Computed values

## BAs (F-43m), In_B at the B core of the 90° Shockley partial dislocation, Burgers vector 1/6⟨112⟩, line along ⟨110⟩, glide plane (111), core structure: glide set, with the double-period reconstruction, one defect per 13.5 Å of line
DFT-r2SCAN results
dNN(In) at the dislocation core, q = 0: 2.45 Å
net atomic charge of In at the dislocation core from Löwdin population analysis, charge state 0: 0.20 e
lowest-energy site to core center distance (q = 0): 2.7 Å
Voronoi excess volume, before segregation, of its most favourable core site at charge 0: 7.9 %